DFT results

Compound & Space group & Method & Result \\
\hline
UNTe & P4/nmm, no. 129 & r²SCAN & plasma frequency 1.49 eV; rms Fermi velocity 1.86 ×10⁵ m/s; resistivity times mean free path 43.0 ×10⁻¹⁶ Ω m²; lowest plasma frequency 0.94 eV; highest plasma frequency 1.69 eV; resistivity times mean free path along best axis 32.9 ×10⁻¹⁶ Ω m² \\
LaPdCu & P-6m2, no. 187 & r²SCAN & plasma frequency 4.06 eV; rms Fermi velocity 4.89 ×10⁵ m/s; resistivity times mean free path 15.9 ×10⁻¹⁶ Ω m²; lowest plasma frequency 3.43 eV; highest plasma frequency 4.34 eV; resistivity times mean free path along best axis 13.9 ×10⁻¹⁶ Ω m² \\
Fe2Co13 & P-1, no. 2 & r²SCAN & plasma frequency 6.53 eV; rms Fermi velocity 5.19 ×10⁵ m/s; resistivity times mean free path 8.31 ×10⁻¹⁶ Ω m²; lowest plasma frequency 6.48 eV; highest plasma frequency 6.56 eV; resistivity times mean free path along best axis 8.10 ×10⁻¹⁶ Ω m² \\
Rb2Cr3MoF12 & C2/m & r2SCAN+U & plasma frequency 0.54 eV; rms Fermi velocity 2.06 ×10⁵ m/s; resistivity times mean free path 380 ×10⁻¹⁶ Ω m²; lowest plasma frequency 0.01 eV; highest plasma frequency 0.92 eV; resistivity times mean free path along best axis 137 ×10⁻¹⁶ Ω m² \\
CaMnRuAs2 & I-4m2 & r²SCAN & plasma frequency 2.83 eV; rms Fermi velocity 3.50 ×10⁵ m/s; resistivity times mean free path 22.7 ×10⁻¹⁶ Ω m²; lowest plasma frequency 2.36 eV; highest plasma frequency 3.03 eV; resistivity times mean free path along best axis 20.0 ×10⁻¹⁶ Ω m² \\
Pd6Ag5Au & Cmmm, no. 65 & r²SCAN & plasma frequency 6.04 eV; rms Fermi velocity 7.56 ×10⁵ m/s; resistivity times mean free path 11.2 ×10⁻¹⁶ Ω m²; lowest plasma frequency 5.60 eV; highest plasma frequency 6.25 eV; resistivity times mean free path along best axis 10.0 ×10⁻¹⁶ Ω m² \\
Ti3VRh12 & P4/mmm, no. 123 & r²SCAN & plasma frequency 5.54 eV; rms Fermi velocity 4.92 ×10⁵ m/s; resistivity times mean free path 8.47 ×10⁻¹⁶ Ω m²; lowest plasma frequency 5.11 eV; highest plasma frequency 5.75 eV; resistivity times mean free path along best axis 7.89 ×10⁻¹⁶ Ω m² \\
Hf5Ge3P & P63/mcm, no. 193 & r²SCAN & plasma frequency 3.23 eV; rms Fermi velocity 4.63 ×10⁵ m/s; resistivity times mean free path 22.5 ×10⁻¹⁶ Ω m²; lowest plasma frequency 2.71 eV; highest plasma frequency 4.08 eV; resistivity times mean free path along best axis 14.8 ×10⁻¹⁶ Ω m² \\
SrCaPd & P21/c, no. 14 & r²SCAN & plasma frequency 2.57 eV; rms Fermi velocity 4.07 ×10⁵ m/s; resistivity times mean free path 32.7 ×10⁻¹⁶ Ω m²; lowest plasma frequency 2.45 eV; highest plasma frequency 2.66 eV; resistivity times mean free path along best axis 30.4 ×10⁻¹⁶ Ω m² \\
ScTi2 & Pmmn, no. 59 & r²SCAN & plasma frequency 2.11 eV; rms Fermi velocity 2.27 ×10⁵ m/s; resistivity times mean free path 27.5 ×10⁻¹⁶ Ω m²; lowest plasma frequency 2.01 eV; highest plasma frequency 2.17 eV; resistivity times mean free path along best axis 24.3 ×10⁻¹⁶ Ω m² \\
HfZr3C2Se2 & P3m1 & r²SCAN & plasma frequency 2.95 eV; rms Fermi velocity 5.66 ×10⁵ m/s; resistivity times mean free path 34.6 ×10⁻¹⁶ Ω m²; lowest plasma frequency 2.31 eV; highest plasma frequency 3.23 eV; resistivity times mean free path along best axis 28.8 ×10⁻¹⁶ Ω m² \\
La4PtAu3 & Pmm2, no. 25 & r²SCAN & plasma frequency 4.11 eV; rms Fermi velocity 4.58 ×10⁵ m/s; resistivity times mean free path 14.2 ×10⁻¹⁶ Ω m²; lowest plasma frequency 3.78 eV; highest plasma frequency 4.41 eV; resistivity times mean free path along best axis 13.1 ×10⁻¹⁶ Ω m² \\
BaPt2InSn & P21/m, no. 11 & r²SCAN & plasma frequency 3.81 eV; rms Fermi velocity 4.85 ×10⁵ m/s; resistivity times mean free path 17.6 ×10⁻¹⁶ Ω m²; lowest plasma frequency 3.14 eV; highest plasma frequency 4.57 eV; resistivity times mean free path along best axis 12.3 ×10⁻¹⁶ Ω m² \\
Sc3AgS & Pnma, no. 62 & r²SCAN & plasma frequency 1.95 eV; rms Fermi velocity 2.23 ×10⁵ m/s; resistivity times mean free path 31.1 ×10⁻¹⁶ Ω m²; lowest plasma frequency 0.99 eV; highest plasma frequency 2.84 eV; resistivity times mean free path along best axis 16.1 ×10⁻¹⁶ Ω m² \\
HoHg2 & P6/mmm & r²SCAN & plasma frequency 5.63 eV; rms Fermi velocity 7.56 ×10⁵ m/s; resistivity times mean free path 12.4 ×10⁻¹⁶ Ω m²; lowest plasma frequency 4.89 eV; highest plasma frequency 6.87 eV; resistivity times mean free path along best axis 8.25 ×10⁻¹⁶ Ω m² \\
LuAg6O8Cl & Fm-3m, no. 225 & r²SCAN & plasma frequency 2.13 eV; rms Fermi velocity 2.14 ×10⁵ m/s; resistivity times mean free path 24.2 ×10⁻¹⁶ Ω m² \\
DyAl & Pbcm, no. 57 & r²SCAN & plasma frequency 2.28 eV; rms Fermi velocity 2.94 ×10⁵ m/s; resistivity times mean free path 30.5 ×10⁻¹⁶ Ω m²; lowest plasma frequency 1.61 eV; highest plasma frequency 2.92 eV; resistivity times mean free path along best axis 20.1 ×10⁻¹⁶ Ω m² \\
HfRh4Zn2Al & P4/mmm & r²SCAN & plasma frequency 4.08 eV; rms Fermi velocity 6.31 ×10⁵ m/s; resistivity times mean free path 21.1 ×10⁻¹⁶ Ω m²; lowest plasma frequency 3.97 eV; highest plasma frequency 4.30 eV; resistivity times mean free path along best axis 19.7 ×10⁻¹⁶ Ω m² \\
RhIrPt & I4mm, no. 107 & r²SCAN & plasma frequency 8.02 eV; rms Fermi velocity 5.20 ×10⁵ m/s; resistivity times mean free path 4.24 ×10⁻¹⁶ Ω m²; lowest plasma frequency 7.47 eV; highest plasma frequency 8.28 eV; resistivity times mean free path along best axis 3.91 ×10⁻¹⁶ Ω m² \\
La2YHfN4 & P2/m & r²SCAN & plasma frequency 4.31 eV; rms Fermi velocity 7.87 ×10⁵ m/s; resistivity times mean free path 20.9 ×10⁻¹⁶ Ω m²; lowest plasma frequency 4.17 eV; highest plasma frequency 4.45 eV; resistivity times mean free path along best axis 20.0 ×10⁻¹⁶ Ω m² \\
Sr2AgSi & P21/m, no. 11 & r²SCAN & plasma frequency 2.35 eV; rms Fermi velocity 3.17 ×10⁵ m/s; resistivity times mean free path 30.1 ×10⁻¹⁶ Ω m²; lowest plasma frequency 1.60 eV; highest plasma frequency 2.98 eV; resistivity times mean free path along best axis 19.8 ×10⁻¹⁶ Ω m² \\
Ca4PdAl3 & Pmm2, no. 25 & r²SCAN & plasma frequency 3.49 eV; rms Fermi velocity 4.79 ×10⁵ m/s; resistivity times mean free path 21.3 ×10⁻¹⁶ Ω m²; lowest plasma frequency 1.86 eV; highest plasma frequency 4.61 eV; resistivity times mean free path along best axis 13.5 ×10⁻¹⁶ Ω m² \\
Y6RhSe5 & C2/m & r²SCAN & plasma frequency 1.89 eV; rms Fermi velocity 2.39 ×10⁵ m/s; resistivity times mean free path 35.2 ×10⁻¹⁶ Ω m²; lowest plasma frequency 1.57 eV; highest plasma frequency 2.06 eV; resistivity times mean free path along best axis 29.9 ×10⁻¹⁶ Ω m² \\
SrMg7Al5 & Imm2, no. 44 & r²SCAN & plasma frequency 4.94 eV; rms Fermi velocity 7.24 ×10⁵ m/s; resistivity times mean free path 15.5 ×10⁻¹⁶ Ω m²; lowest plasma frequency 4.14 eV; highest plasma frequency 5.78 eV; resistivity times mean free path along best axis 12.1 ×10⁻¹⁶ Ω m² \\